Computed values

HSE06 on r2SCAN geometries run on amorphous Ga-Zn oxide (Ga:Zn = 1:1), O atom (bonded to 2 Ga and 1 Zn; 2.79 Å from the defect) at an O vacancy (charge 0; the missing O was bonded to 2 Ga and 1 Zn; nearest metals Ga at 1.2 Å, Ga at 1.6 Å, Zn at 2.1 Å, Zn at 2.8 Å and Ga at 3.2 Å) (remark: such values missed their lab check; a learned potential made the glass) finished: NQCC C_Q for ¹⁷O = 4.57 MHz
r2SCAN run on amorphous Ga-Zn mixed oxide with a molar Ga-to-Zn ratio of 1:2, O atom (bonded to 1 Ga and 3 Zn; 2.21 Å from the defect) at interstitial H (charge -1; as a hydroxyl; nearest metals Ga at 2.4 Å, Ga at 2.6 Å, Zn at 2.6 Å, Zn at 2.8 Å and Zn at 3.0 Å) (remark: such values missed their lab check; a learned potential made the glass; metals trap two of the electrons, and in HSE06 such forms are almost never as stable as charge +1) finished: NQCC C_Q for ¹⁷O = -2.55 MHz, asymmetry parameter of the nuclear quadrupole interaction = 0.76
HSE06 on r2SCAN geometries run on amorphous In-Ga mixed oxide with a molar In-to-Ga ratio of 1:5, O atom (bonded to 1 In and 2 Ga; 3.01 Å from the defect) at interstitial H (charge -1; as H on metal; nearest metals Ga at 1.6 Å, Ga at 1.9 Å, Ga at 2.6 Å, Ga at 2.9 Å and Ga at 3.0 Å) (remark: such values missed their lab check; a learned potential made the glass; usually not the lowest form at this charge) finished: NQCC C_Q for ¹⁷O = 6.22 MHz
HSE06 on r2SCAN geometries run on amorphous In-Ga-Zn oxide (In:Ga:Zn = 2:3:1), O atom (bonded to 3 In and 1 Zn; 3.90 Å from the defect) at interstitial H (charge -1; as H on metal; nearest metals In at 1.9 Å, In at 2.0 Å, Ga at 2.7 Å, In at 3.1 Å and Zn at 3.2 Å) (remark: such values missed their lab check; a learned potential made the glass; usually not the lowest form at this charge; includes a lasting rearrangement of the glass) finished: NQCC C_Q for ¹⁷O = -2.50 MHz
r2SCAN run on amorphous In-Zn mixed oxide with a molar In-to-Zn ratio of 2:1, O atom (bonded to 2 In and 2 Zn; to 2 In and 1 Zn without the defect; 2.96 Å from the defect) at two interstitial H from a split H2 (charge 0; as one H on metal and a hydroxyl; the metals nearest to either H are Zn at 1.6 Å, Zn at 1.7 Å, In at 2.6 Å, Zn at 2.6 Å and In at 2.6 Å) (remark: such values missed their lab check; a learned potential made the glass) finished: NQCC C_Q for ¹⁷O = 3.57 MHz, asymmetry parameter of the nuclear quadrupole interaction = 0.59
LAK on r2SCAN geometries run on amorphous In-Ga-Zn oxide (In:Ga:Zn = 5:1:6), O atom (bonded to 2 In and 2 Zn at 1.99 to 2.31 Å), defect-free, quenched sample 6 (remark: such values missed their lab check; a learned potential made the glass) finished: NQCC C_Q for ¹⁷O = 5.50 MHz
HSE06 on r2SCAN geometries run on amorphous oxide with a metal composition of In:Ga:Zn = 3:2:1, O atom (bonded to 2 In and 2 Ga; 3.32 Å from the defect) at an O vacancy holding one H (charge +1; as H on metal; the missing O was bonded to 1 In, 1 Ga and 1 Zn; nearest metals Ga at 1.8 Å, In at 2.1 Å, Zn at 2.3 Å, Ga at 3.1 Å and In at 3.7 Å) (remark: such values missed their lab check; a learned potential made the glass) finished: NQCC C_Q for ¹⁷O = 3.23 MHz
LAK on r2SCAN geometries run on amorphous oxide with a metal composition of In:Ga:Zn = 4:1:1, O atom (bonded to 2 In and 1 Ga; 3.93 Å from the defect) at interstitial H (charge -1; as a hydroxyl; nearest metals Ga at 2.5 Å, Ga at 2.5 Å, In at 2.6 Å, In at 2.7 Å and In at 2.8 Å) (remark: such values missed their lab check; a learned potential made the glass; the structure isn't a minimum in HSE06; metals trap two of the electrons, and in HSE06 such forms are almost never as stable as charge +1) finished: NQCC C_Q for ¹⁷O = 3.93 MHz